Calculated properties

DFT (PBEsol) predicts that AlLaTe₂ (Pm) has a lowest optical phonon frequency at Γ (imaginary shown as negative) of 76.38 cm⁻¹.

MACE-MPA-0 (machine-learned potential) gives Al₃Co₂ (P3̄m1) a lowest optical phonon frequency at Γ (imaginary shown as negative) of 176.8 cm⁻¹.

DFT (PBEsol) predicts that Al₃InP₂Sb₂ (P4̄m2) has a calculated Eg of 1.01 eV.

DFT (PBEsol) gives AsGa₃InSb₃ (R3m) a lowest optical phonon frequency at Γ (imaginary shown as negative) of 30.64 cm⁻¹.

r2SCAN meta-GGA gives Al₂CNOSc (R3̄m) (-1.5% [112̄0] uniaxial strain) an energy relative to the unstrained structure of 2.768 meV/atom and a uniaxial stress σ (positive in tension) of -5.413 GPa.

r2SCAN+SOC predicts that Nb3Ge5As (C2) has an electronic DOS in a window of about ±0.2 eV centered on the Fermi energy of 0.319 states/eV per atom.

LDA+SOC predicts that ClPo (C2/m) (remark: doubtful: it includes the strain energy of another functional's geometry) has an enthalpy of formation of -0.52 eV/atom.

DFT (PBEsol) gives Cu₄Si₂Ti₃ (P6̄2m) (with the lattice vectors of Ti₃Cu₄Ge₂) (remark: doubtful) an electrical resistivity at 300 K of 79.8 μΩ·cm.

BLYP gives Ni₂Si₂Zr (I4/mmm) an electronic DOS in a window of about ±0.2 eV centered on the Fermi energy of 0.589 states/eV per atom.

PET-OMat-S (machine-learned potential) predicts that Mg₂PbSb₄Si (I4̄) has a lowest optical phonon frequency at Γ (imaginary shown as negative) of 37.55 cm⁻¹.

SOGGA predicts that Sc₂Sn₂Te₅ (P3̄m1) (remark: doubtful: the gap is so narrow that the bands may be crossed or inverted) has a calculated minimum direct energy gap of 0.469 eV.

DFT (PBEsol) gives CaO₆SiTe (P6̄c2) an ε(0) of 9.4.

DFT (PBEsol) predicts that BiF₆K₂Rb (R3) (+3% (112̄0) biaxial strain) has a calculated Eg of 4.90 eV.

r2SCAN meta-GGA gives HfIr₂TiY (I4̄m2) an electronic DOS in a window of about ±0.2 eV centered on the Fermi energy of 0.874 states/eV per atom, a directionally averaged bare plasma frequency of 3.027 eV, a free-carrier plasma energy in the ab plane of 3.001 eV, a ħω_p,c of 3.078 eV, a ⟨ρλ⟩ (orientational average) of 16.68 10⁻¹⁶ Ω m² and a ρλ perpendicular to the c-axis of 16.65 10⁻¹⁶ Ω m².

DFT (PBEsol) predicts that Ra₂S₃Sr (Immm) has an ε(0) of 15.6.

DFT (PBEsol) predicts that B₂NiPt (Pmn2₁) (with the lattice vectors of CoNiB₂) has an electrical resistivity at 300 K of 21.6 μΩ·cm.

optB88-vdW gives CuPt-ordered AsIn₂P (R3m) a V/N of 27.9 Å^3/atom.

DFT (PBEsol) predicts that HfZr2O6 (Cm) (remark: doubtful) has a hole effective mass (harmonic mean over directions) of 1.909 m₀.

DFT (PBEsol) gives Mg3BN3 (P4/mmm) (+3.6% shear strain between [110] and [001]) an energy relative to the unstrained structure of 0.942 meV/atom and a shear stress τ of 0.822 GPa.

DFT (PBEsol) predicts that Ag₂AuF₆K₃ (C2/m) (remark: without LO-TO splitting) has a highest Γ-point phonon frequency of 527 cm⁻¹.

r2SCAN meta-GGA gives BaBiIO₂ (Cmcm) a calculated Eg of 3.43 eV.

HSE06 hybrid DFT gives Pt₂S₄Te₂Zr (P3m1) (with the lattice vectors of Hf₂ZrS₄Te₂) a calculated Eg of 0.00 eV.

DFT (PBEsol) predicts that Ba₂Lu₂O₅ (P4/mmm) (pressurized to 12 GPa) has an ε(0) of 35.9.

PBE0 gives HfS₈Si₂Ti (I4̄m2) (-2.25% [100] uniaxial strain) a calculated minimum direct energy gap of 2.819 eV.